DFT results

| Compound | Symmetry | Case | Theory | Remark | Result |
|---|---|---|---|---|---|
| Ba<sub>3</sub>SrY<sub>2</sub>Sb<sub>2</sub>O<sub>12</sub> | R3, #146 | free carriers (electrons) | HSE06 with spin–orbit coupling | - | Seebeck coefficient at 900 K (doping 1e+18 per cm³) -550 μV/K; Seebeck coefficient at 900 K (doping 1e+19 per cm³) -356 μV/K; Seebeck coefficient at 900 K (doping 1e+20 per cm³) -189 μV/K; Seebeck coefficient at 900 K (doping 1e+21 per cm³) -87 μV/K |
| Ba<sub>3</sub>Sc<sub>2</sub>TeO<sub>9</sub> | P6<sub>3</sub>mc, #186 | free carriers (electrons) | r²SCAN with spin–orbit coupling | - | Seebeck coefficient at 900 K (doping 1e+18 per cm³) -632 μV/K; Seebeck coefficient at 900 K (doping 1e+19 per cm³) -434 μV/K; Seebeck coefficient at 900 K (doping 1e+20 per cm³) -241 μV/K; Seebeck coefficient at 900 K (doping 1e+21 per cm³) -76 μV/K |
| Sr2ScSbO6 | P21/c | electrons | HSE06 with spin–orbit coupling | - | Seebeck coefficient at 900 K (doping 1e+18 per cm³) -674 μV/K; Seebeck coefficient at 900 K (doping 1e+19 per cm³) -477 μV/K; Seebeck coefficient at 900 K (doping 1e+20 per cm³) -284 μV/K; Seebeck coefficient at 900 K (doping 1e+21 per cm³) -120 μV/K |
| antiperovskite Ca3SnO | Pm-3m | electrons | r²SCAN with spin–orbit coupling | The undoped crystal's own electrons and holes change the coefficient by 10 μV/K or more up to 10¹⁸ per cm³ at 300 K, up to 10¹⁹ at 600 K and up to 10²⁰ at 900 K, and the second set's often at heavier doping and lower temperature too. Those values hang on the gap, and on giving electrons and holes the same relaxation time. r2SCAN usually makes a gap too narrow. HSE06 gives these bands a gap of 0.23 eV | Seebeck coefficient at 900 K (doping 1e+18 per cm³) -4 μV/K; Seebeck coefficient at 900 K (doping 1e+19 per cm³) -56 μV/K; Seebeck coefficient at 900 K (doping 1e+20 per cm³) -130 μV/K |
| Hf2TiS6 | C2/m | electrons | HSE06 with spin–orbit coupling | - | Seebeck coefficient at 900 K (doping 1e+18 per cm³) -719 μV/K; Seebeck coefficient at 900 K (doping 1e+19 per cm³) -553 μV/K; Seebeck coefficient at 900 K (doping 1e+20 per cm³) -355 μV/K; Seebeck coefficient at 900 K (doping 1e+21 per cm³) -163 μV/K |
| Cu<sub>2</sub>GeO<sub>3</sub> | Imm2, #44 | free carriers (electrons) | HSE06 with spin–orbit coupling | - | Seebeck coefficient at 900 K (doping 1e+18 per cm³) -527 μV/K; Seebeck coefficient at 900 K (doping 1e+19 per cm³) -332 μV/K; Seebeck coefficient at 900 K (doping 1e+20 per cm³) -152 μV/K |
| TaSe3 | P21/m | electrons | HSE06 with spin–orbit coupling | - | Seebeck coefficient at 900 K (doping 1e+18 per cm³) 2 μV/K; Seebeck coefficient at 900 K (doping 1e+19 per cm³) 0 μV/K; Seebeck coefficient at 900 K (doping 1e+20 per cm³) -22 μV/K; Seebeck coefficient at 900 K (doping 1e+21 per cm³) -29 μV/K |
| BaIn2Se2S2 | Cccm | holes | r²SCAN with spin–orbit coupling | - | Seebeck coefficient at 900 K (doping 1e+18 per cm³) 697 μV/K; Seebeck coefficient at 900 K (doping 1e+19 per cm³) 500 μV/K; Seebeck coefficient at 900 K (doping 1e+20 per cm³) 306 μV/K; Seebeck coefficient at 900 K (doping 1e+21 per cm³) 134 μV/K |
| 1:2 ordered perovskite Ba<sub>3</sub>MgTa<sub>2</sub>O<sub>9</sub> | - | free carriers (electrons) | HSE06 with spin–orbit coupling | - | Seebeck coefficient at 900 K (doping 1e+18 per cm³) -698 μV/K; Seebeck coefficient at 900 K (doping 1e+19 per cm³) -500 μV/K; Seebeck coefficient at 900 K (doping 1e+20 per cm³) -312 μV/K; Seebeck coefficient at 900 K (doping 1e+21 per cm³) -156 μV/K |
| K<sub>3</sub>VO(CO<sub>3</sub>)(O<sub>2</sub>)<sub>2</sub> | Cm, #8 | valence-band holes | r²SCAN with spin–orbit coupling | The holes are so heavy that they may hop rather than move in bands, which the calculation assumes | Seebeck coefficient at 900 K (doping 1e+18 per cm³) 816 μV/K; Seebeck coefficient at 900 K (doping 1e+19 per cm³) 617 μV/K; Seebeck coefficient at 900 K (doping 1e+20 per cm³) 418 μV/K; Seebeck coefficient at 900 K (doping 1e+21 per cm³) 216 μV/K |
| BaSrTa<sub>2</sub>O<sub>7</sub> | Immm, #71 | valence-band holes | HSE06 with spin–orbit coupling | - | Seebeck coefficient at 900 K (doping 1e+18 per cm³) 767 μV/K; Seebeck coefficient at 900 K (doping 1e+19 per cm³) 568 μV/K; Seebeck coefficient at 900 K (doping 1e+20 per cm³) 371 μV/K; Seebeck coefficient at 900 K (doping 1e+21 per cm³) 180 μV/K |
| Li<sub>2</sub>UMo<sub>2</sub>O<sub>10</sub> | P-1, #2 | free carriers (electrons) | r²SCAN with spin–orbit coupling | The electrons are so heavy that they may hop rather than move in bands, which the calculation assumes | Seebeck coefficient at 900 K (doping 1e+18 per cm³) -822 μV/K; Seebeck coefficient at 900 K (doping 1e+19 per cm³) -623 μV/K; Seebeck coefficient at 900 K (doping 1e+20 per cm³) -424 μV/K; Seebeck coefficient at 900 K (doping 1e+21 per cm³) -225 μV/K |
| SrAl4O7 | C2/c | electrons | r²SCAN with spin–orbit coupling | - | Seebeck coefficient at 900 K (doping 1e+18 per cm³) -530 μV/K; Seebeck coefficient at 900 K (doping 1e+19 per cm³) -334 μV/K; Seebeck coefficient at 900 K (doping 1e+20 per cm³) -152 μV/K |
| Ba<sub>2</sub>LuBiO<sub>6</sub> | R-3, #148 | free carriers (electrons) | r²SCAN with spin–orbit coupling | - | Seebeck coefficient at 900 K (doping 1e+18 per cm³) -563 μV/K; Seebeck coefficient at 900 K (doping 1e+19 per cm³) -369 μV/K; Seebeck coefficient at 900 K (doping 1e+20 per cm³) -206 μV/K; Seebeck coefficient at 900 K (doping 1e+21 per cm³) -98 μV/K |
| chopinite Mg<sub>3</sub>(PO<sub>4</sub>)<sub>2</sub> | P2<sub>1</sub>/c, #14 | free carriers (electrons) | r²SCAN with spin–orbit coupling | - | Seebeck coefficient at 900 K (doping 1e+18 per cm³) -541 μV/K; Seebeck coefficient at 900 K (doping 1e+19 per cm³) -345 μV/K; Seebeck coefficient at 900 K (doping 1e+20 per cm³) -162 μV/K |
| Li4TaNb3O12 | R3 | holes | r²SCAN with spin–orbit coupling | - | Seebeck coefficient at 900 K (doping 1e+18 per cm³) 901 μV/K; Seebeck coefficient at 900 K (doping 1e+19 per cm³) 703 μV/K; Seebeck coefficient at 900 K (doping 1e+20 per cm³) 505 μV/K; Seebeck coefficient at 900 K (doping 1e+21 per cm³) 308 μV/K |
| LaInO<sub>3</sub> | Imma, #74 | valence-band holes | HSE06 with spin–orbit coupling | - | Seebeck coefficient at 900 K (doping 1e+18 per cm³) 775 μV/K; Seebeck coefficient at 900 K (doping 1e+19 per cm³) 576 μV/K; Seebeck coefficient at 900 K (doping 1e+20 per cm³) 380 μV/K; Seebeck coefficient at 900 K (doping 1e+21 per cm³) 200 μV/K |
| CaIrIn<sub>4</sub> | Pmma, #51 | free carriers (electrons) | HSE06 with spin–orbit coupling | - | Seebeck coefficient at 900 K (doping 1e+18 per cm³) 3 μV/K; Seebeck coefficient at 900 K (doping 1e+19 per cm³) 3 μV/K; Seebeck coefficient at 900 K (doping 1e+20 per cm³) 3 μV/K; Seebeck coefficient at 900 K (doping 1e+21 per cm³) 7 μV/K |
| La5Pb3P | P63/mcm | holes | r²SCAN with spin–orbit coupling | The undoped crystal's own electrons and holes change the coefficient by 10 μV/K or more up to 10²⁰ per cm³ at 300 K, up to 10²¹ at 600 K and up to 10²¹ at 900 K, and the second set's often at heavier doping and lower temperature too. Those values, of which some even have their sign reversed, hang on the gap, and on giving electrons and holes the same relaxation time. r2SCAN can close a real gap. HSE06 gives these bands no gap | Seebeck coefficient at 900 K (doping 1e+18 per cm³) -37 μV/K; Seebeck coefficient at 900 K (doping 1e+19 per cm³) -36 μV/K; Seebeck coefficient at 900 K (doping 1e+20 per cm³) -28 μV/K; Seebeck coefficient at 900 K (doping 1e+21 per cm³) 33 μV/K |
| Sr<sub>3</sub>Si<sub>2</sub>As<sub>4</sub> | C2/c, #15 | valence-band holes | r²SCAN with spin–orbit coupling | The undoped crystal's own electrons and holes change the coefficient by 10 μV/K or more up to 10¹⁸ per cm³ at 900 K, and the second set's often at heavier doping and lower temperature too. Those values hang on the gap, and on giving electrons and holes the same relaxation time. r2SCAN usually makes a gap too narrow. HSE06 gives these bands a gap of 1.47 eV | Seebeck coefficient at 900 K (doping 1e+18 per cm³) 668 μV/K; Seebeck coefficient at 900 K (doping 1e+19 per cm³) 520 μV/K; Seebeck coefficient at 900 K (doping 1e+20 per cm³) 324 μV/K; Seebeck coefficient at 900 K (doping 1e+21 per cm³) 139 μV/K |
| Zr3Pd4Bi4 | I-42m | electrons | HSE06 with spin–orbit coupling | - | Seebeck coefficient at 900 K (doping 1e+18 per cm³) -174 μV/K; Seebeck coefficient at 900 K (doping 1e+19 per cm³) -330 μV/K; Seebeck coefficient at 900 K (doping 1e+20 per cm³) -235 μV/K; Seebeck coefficient at 900 K (doping 1e+21 per cm³) -121 μV/K |
| CaGaO(BO<sub>3</sub>) | Ccc2, #37 | free carriers (electrons) | r²SCAN with spin–orbit coupling | - | Seebeck coefficient at 900 K (doping 1e+18 per cm³) -552 μV/K; Seebeck coefficient at 900 K (doping 1e+19 per cm³) -355 μV/K; Seebeck coefficient at 900 K (doping 1e+20 per cm³) -170 μV/K |
| Ag<sub>2</sub>BeSnS<sub>4</sub> | I-4, #82 | free carriers (electrons) | r²SCAN with spin–orbit coupling | - | Seebeck coefficient at 900 K (doping 1e+18 per cm³) -456 μV/K; Seebeck coefficient at 900 K (doping 1e+19 per cm³) -264 μV/K; Seebeck coefficient at 900 K (doping 1e+20 per cm³) -116 μV/K |
| Li<sub>4</sub>Ta<sub>3</sub>NbO<sub>12</sub> | R3, #146 | valence-band holes | r²SCAN with spin–orbit coupling | - | Seebeck coefficient at 900 K (doping 1e+18 per cm³) 895 μV/K; Seebeck coefficient at 900 K (doping 1e+19 per cm³) 696 μV/K; Seebeck coefficient at 900 K (doping 1e+20 per cm³) 498 μV/K; Seebeck coefficient at 900 K (doping 1e+21 per cm³) 302 μV/K |